First-principles data

r²SCAN predicts that a Zn atom (bonded to 5 O; 3.21 Å from the defect) at an O vacancy (charge +2; the missing O was bonded to 2 Ga and 1 Zn; nearest metals Ga at 1.9 Å, Zn at 1.9 Å, Ga at 2.0 Å, Zn at 3.2 Å and Zn at 3.3 Å) in amorphous InGaZnO4 cooled from the melt at 3 K/ps (remark: not checked against measurements; a learned potential made the glass; without the cell's charged background, about 0.2 eV higher per unit of positive charge; with the core hole its sign may differ) has a Zn 1s binding energy shift without final-state effects, relative to the Zn average in the defect-free film of -0.33 eV and a Zn 1s binding energy shift without final-state effects, relative to the same atom in the absence of the defect of -0.09 eV.